First-principles data

formula, symmetry, case, method, remark, result
4H-SiC, "P63mc, no. 186", "Cu_{Si}, 4H phase, Si h-site, charge q = 0, 3 unpaired spins, defect density 1e20 cm⁻³, isotropic average", PBEsol (partly with r²SCAN force constants) + T-matrix and Boltzmann transport, "the same calculation in r2SCAN missed its lab check; leaves out scattering by the defect's spin or reorientation; from a small supercell, whose images affect the defect strongly", "k_L (T = 300 K, boundary scattering length 20 nm) 24.3 W/(m·K); k_L (T = 300 K, boundary scattering length 100 nm) 50.9 W/(m·K); k_L (T = 300 K, boundary scattering length 1000 nm) 90.2 W/(m·K)"
HBr adsorbed on Si(111)-(1×1)-H with monolayer H termination of the top Si atoms, -, molecularly adsorbed at 0.87 per nm², r²SCAN+rVV10, -, net charge of the adsorbed species by Bader partitioning -0.02 e; vacuum level shift ΔE_vac due to adsorption 0.25 eV